compound & symmetry & system & theory & result \\
\hline
CuPt2 & P-1 & - & HISS & density of states N(E) averaged over approximately E_F ± 0.4 eV 0.494 states/eV per atom \\
ZrHf3C3N & Cm & neutral vacancy on the C sublattice (site 3 of 6), supercell of 48 atoms & r2SCAN+SOC & density of states N(E) averaged over approximately E_F ± 0.4 eV 0.177 states/eV per atom \\
Cu7Ni5 & P3m1 & Mn replacing Cu (site 6 of 7), x_Mn = 14.3% & HSE06 hybrid DFT & density of states N(E) averaged over approximately E_F ± 0.4 eV 0.279 states/eV per atom; spin polarisation of the electronic states near the Fermi level -17.03 %; net μ_spin per cell 8.902 μ_B; largest on-site spin moment 4.088 μ_B \\
Y8C4Bi & C2/m & neutral Y vacancy (site 4 of 4), 26-atom cell & DFT (PBEsol) & density of states N(E) averaged over approximately E_F ± 0.4 eV 0.659 states/eV per atom \\
PdPt6La2B & R-3m & Ga replacing Pt, on 1 of 24 sublattice sites & HSE06 hybrid DFT & density of states N(E) averaged over approximately E_F ± 0.4 eV 0.367 states/eV per atom \\
Zr4N & Pm-3m & - & vdW-DF-C09 & density of states N(E) averaged over approximately E_F ± 0.4 eV 0.864 states/eV per atom \\
Al2CuMo & P4/mmm & In replacing Al, x_In = 25% & DFT-LDA & density of states N(E) averaged over approximately E_F ± 0.4 eV 0.567 states/eV per atom; net μ_spin per cell 0.000 μ_B; largest on-site spin moment 0.000 μ_B \\
Nb8As3P5 & Cmm2 & neutral As vacancy (site 1 of 2), 32-atom cell & HSEsol & density of states N(E) averaged over approximately E_F ± 0.4 eV 0.254 states/eV per atom \\
Sc2Rh5GaB2 & P4/mbm & Al substituting for B, 1 in 8 & optB86b-vdW & density of states N(E) averaged over approximately E_F ± 0.4 eV 0.320 states/eV per atom \\
In4N3P & P3m1 & Sn replacing In (site 2 of 4), on 1 of 16 sublattice sites & HSEsol & density of states N(E) averaged over approximately E_F ± 0.4 eV 0.059 states/eV per atom \\
Al2CuYb & C2/m & neutral Al on the Yb site (20-fold site), supercell of 36 atoms & TM & density of states N(E) averaged over approximately E_F ± 0.4 eV 0.402 states/eV per atom \\
ScPd4ZnIn2 & Immm & - & DFT (PBEsol) & density of states N(E) averaged over approximately E_F ± 0.4 eV 0.364 states/eV per atom \\